PBE0-D3(BJ) predicts that gaseous GaEt3(CO) has a molecular dipole of 0.98 D, an ε_HOMO of -6.69 eV, a theoretical frontier orbital energy gap of 5.14 eV, a zero point energy of 526.1 kJ/mol, a standard molar entropy at 298 K of 511 J/(mol K) and a harmonic IR peak position of the most intense band of 3025 cm^-1.